Q: What does r²SCAN+rVV10 give for RbGdMnS3 in No. 63?
A: The electric field gradient (EFG) V_zz at rubidium nuclei is 1.78 ×10²¹ V/m², the EFG asymmetry (Rb) is 0.37, the Rb quadrupolar coupling constant C_Q (absolute value) is 5.73 MHz, the highest pure quadrupole resonance frequency of rubidium is 2.93 MHz, the electric field gradient (EFG) V_zz at gadolinium nuclei is 8.77 ×10²¹ V/m² and the EFG asymmetry (Gd) is 0.50.

Task: estimate the DFT (r2SCAN) result for CaRh4P3 in No. 123.
Answer: electric field gradient (EFG) V_zz at calcium nuclei -1.13 ×10²¹ V/m², EFG asymmetry (Ca) 0.00, Ca quadrupolar coupling constant C_Q (absolute value) 1.12 MHz, highest pure quadrupole resonance frequency of calcium 0.239 MHz, electric field gradient (EFG) V_zz at rhodium nuclei 1.07 ×10²¹ V/m² and EFG asymmetry (Rh) 0.36

Q: What does DFT (r2SCAN) give for Sc2CAs in No. 194?
A: The electric field gradient (EFG) V_zz at scandium nuclei is 0.02 ×10²¹ V/m², the electric field gradient (EFG) V_zz at carbon nuclei is 0.13 ×10²¹ V/m², the EFG asymmetry (C) is 0.00, the electric field gradient (EFG) V_zz at arsenic nuclei is -21.9 ×10²¹ V/m², the EFG asymmetry (As) is 0.00 and the As quadrupolar coupling constant C_Q (absolute value) is 165 MHz.

Task: estimate the DFT (r2SCAN) result for Co7NiSi16 in No. 225.
Answer: electric field gradient (EFG) V_zz at nickel nuclei 0.00 ×10²¹ V/m²

Q: What does r²SCAN+rVV10 give for KYTe2 in No. 166?
A: The electric field gradient (EFG) V_zz at tellurium nuclei is -0.50 ×10²¹ V/m² and the EFG asymmetry (Te) is 0.00.

Task: estimate the DFT (r2SCAN) result for MnPt5Sn in No. 123.
Answer: electric field gradient (EFG) V_zz at manganese nuclei -0.50 ×10²¹ V/m², EFG asymmetry (Mn) 0.00, Mn quadrupolar coupling constant C_Q (absolute value) 4.00 MHz, highest pure quadrupole resonance frequency of manganese 1.20 MHz, electric field gradient (EFG) V_zz at tin nuclei -8.17 ×10²¹ V/m² and EFG asymmetry (Sn) 0.00

Task: estimate the r²SCAN+rVV10 result for Cs2PdI2Cl4 in No. 139.
Answer: electric field gradient (EFG) V_zz at cesium nuclei 3.53 ×10²¹ V/m², EFG asymmetry (Cs) 0.00, Cs quadrupolar coupling constant C_Q (absolute value) 0.293 MHz, highest pure quadrupole resonance frequency of cesium 0.063 MHz, electric field gradient (EFG) V_zz at iodine nuclei 122 ×10²¹ V/m² and EFG asymmetry (I) 0.00

Task: estimate the r²SCAN+U result for Sr2CoScO5 in No. 4.
Answer: electric field gradient (EFG) V_zz at cobalt nuclei 11.8 ×10²¹ V/m², EFG asymmetry (Co) 0.98, Co quadrupolar coupling constant C_Q (absolute value) 120 MHz, highest pure quadrupole resonance frequency of cobalt 23.1 MHz, electric field gradient (EFG) V_zz at scandium nuclei 3.23 ×10²¹ V/m² and EFG asymmetry (Sc) 0.19

Q: What does DFT (r2SCAN) give for Ta12Sn3Sb in No. 47?
A: The electric field gradient (EFG) V_zz at antimony nuclei is -0.67 ×10²¹ V/m², the EFG asymmetry (Sb) is 0.63, the Sb quadrupolar coupling constant C_Q (absolute value) is 8.78 MHz and the highest pure quadrupole resonance frequency of antimony is 2.47 MHz.

Q: What does r²SCAN+rVV10 give for SnCl4 in P21/c?
A: The electric field gradient (EFG) V_zz at tin nuclei is 0.84 ×10²¹ V/m² and the EFG asymmetry (Sn) is 0.85.

Task: estimate the r²SCAN+rVV10 result for MgBi2 in No. 12.
Answer: electric field gradient (EFG) V_zz at magnesium nuclei 1.02 ×10²¹ V/m², EFG asymmetry (Mg) 0.94, Mg quadrupolar coupling constant C_Q (absolute value) 4.88 MHz and highest pure quadrupole resonance frequency of magnesium 1.31 MHz

Q: What does DFT (r2SCAN) give for ZnIn2 in No. 140?
A: The electric field gradient (EFG) V_zz at zinc nuclei is -2.59 ×10²¹ V/m², the EFG asymmetry (Zn) is 0.00, the Zn quadrupolar coupling constant C_Q (absolute value) is 7.65 MHz, the highest pure quadrupole resonance frequency of zinc is 2.29 MHz, the electric field gradient (EFG) V_zz at indium nuclei is 1.15 ×10²¹ V/m² and the EFG asymmetry (In) is 0.64.

Q: What does DFT (r2SCAN) give for BaI2F8 in No. 82?
A: The electric field gradient (EFG) V_zz at iodine nuclei is -229 ×10²¹ V/m², the EFG asymmetry (I) is 0.01, the I quadrupolar coupling constant C_Q (absolute value) is 3812 MHz and the highest pure quadrupole resonance frequency of iodine is 1144 MHz.

Q: What does DFT (r2SCAN) give for FrF5 in No. 15?
A: The electric field gradient (EFG) V_zz at francium nuclei is -11.8 ×10²¹ V/m² and the EFG asymmetry (Fr) is 0.73.

Task: estimate the r²SCAN+U result for Cr(OH)F in No. 19.
Answer: electric field gradient (EFG) V_zz at fluorine nuclei 5.27 ×10²¹ V/m² and EFG asymmetry (F) 0.43

Task: estimate the r²SCAN+rVV10 result for InSnTe2 in R-3m.
Answer: electric field gradient (EFG) V_zz at tellurium nuclei 0.86 ×10²¹ V/m² and EFG asymmetry (Te) 0.00

Task: estimate the DFT (r2SCAN) result for Y6C2S in No. 12.
Answer: electric field gradient (EFG) V_zz at carbon nuclei 0.46 ×10²¹ V/m², EFG asymmetry (C) 0.54, electric field gradient (EFG) V_zz at sulfur nuclei 1.43 ×10²¹ V/m², EFG asymmetry (S) 0.23, S quadrupolar coupling constant C_Q (absolute value) 2.40 MHz and highest pure quadrupole resonance frequency of sulfur 1.21 MHz

Task: estimate the r²SCAN+U result for Sr2La2CuMnO8 in No. 47.
Answer: electric field gradient (EFG) V_zz at strontium nuclei -4.87 ×10²¹ V/m², EFG asymmetry (Sr) 0.00, Sr quadrupolar coupling constant C_Q (absolute value) 35.9 MHz, highest pure quadrupole resonance frequency of strontium 5.99 MHz, electric field gradient (EFG) V_zz at lanthanum nuclei -11.4 ×10²¹ V/m² and EFG asymmetry (La) 0.02

Task: estimate the DFT (r2SCAN) result for PdCuAuGa in No. 47.
Answer: electric field gradient (EFG) V_zz at palladium nuclei -7.22 ×10²¹ V/m², EFG asymmetry (Pd) 0.37, Pd quadrupolar coupling constant C_Q (absolute value) 115 MHz, highest pure quadrupole resonance frequency of palladium 33.7 MHz, electric field gradient (EFG) V_zz at copper nuclei -3.24 ×10²¹ V/m² and EFG asymmetry (Cu) 0.14

Q: What does DFT (r2SCAN) give for LaMg9Zn2 in I41/amd?
A: The electric field gradient (EFG) V_zz at lanthanum nuclei is -2.36 ×10²¹ V/m², the EFG asymmetry (La) is 0.00, the La quadrupolar coupling constant C_Q (absolute value) is 11.7 MHz, the highest pure quadrupole resonance frequency of lanthanum is 2.52 MHz, the electric field gradient (EFG) V_zz at zinc nuclei is -1.96 ×10²¹ V/m² and the EFG asymmetry (Zn) is 0.99.

Q: What does DFT (r2SCAN) give for TaPd8Al2 in No. 12?
A: The electric field gradient (EFG) V_zz at tantalum nuclei is -6.02 ×10²¹ V/m², the EFG asymmetry (Ta) is 0.54, the Ta quadrupolar coupling constant C_Q (absolute value) is 462 MHz, the highest pure quadrupole resonance frequency of tantalum is 95.9 MHz, the electric field gradient (EFG) V_zz at aluminum nuclei is 1.20 ×10²¹ V/m² and the EFG asymmetry (Al) is 0.81.

Task: estimate the DFT (r2SCAN) result for TlLaO in P4/nmm.
Answer: electric field gradient (EFG) V_zz at thallium nuclei -25.2 ×10²¹ V/m², EFG asymmetry (Tl) 0.00, electric field gradient (EFG) V_zz at lanthanum nuclei 2.11 ×10²¹ V/m², EFG asymmetry (La) 0.00, La quadrupolar coupling constant C_Q (absolute value) 10.5 MHz and highest pure quadrupole resonance frequency of lanthanum 2.25 MHz

Task: estimate the DFT (r2SCAN) result for Y2Ti4Ga3N3 in No. 15.
Answer: electric field gradient (EFG) V_zz at yttrium nuclei 3.60 ×10²¹ V/m² and EFG asymmetry (Y) 0.41

Task: estimate the r²SCAN+rVV10 result for CuScSb2S5 in No. 36.
Answer: electric field gradient (EFG) V_zz at copper nuclei -1.25 ×10²¹ V/m², EFG asymmetry (Cu) 0.82, Cu quadrupolar coupling constant C_Q (absolute value) 6.67 MHz, highest pure quadrupole resonance frequency of copper 3.69 MHz, electric field gradient (EFG) V_zz at scandium nuclei -0.76 ×10²¹ V/m² and EFG asymmetry (Sc) 0.51